Calculated properties

LaFe2Si (R3m) / mBEEF / magnetic moment 0.69 μ_B/atom
VRh3 (P63/mmc) / HSE06 hybrid DFT / average DOS within approximately ±0.2 eV of the Fermi level 0.469 states/eV per atom
beryllium zinc telluride BeZn3Te4 (No. 215), gallium at the zinc position, sublattice concentration 1/12 / r²SCAN+D3(BJ)+SOC (remark: doubtful: it includes the strain energy of another functional's geometry) / energy of substitution 1.53 eV
tantalum molybdenum silicide Ta3MoSi2 (No. 42) / HSE06 hybrid DFT / average DOS within approximately ±0.4 eV of the Fermi level 0.525 states/eV per atom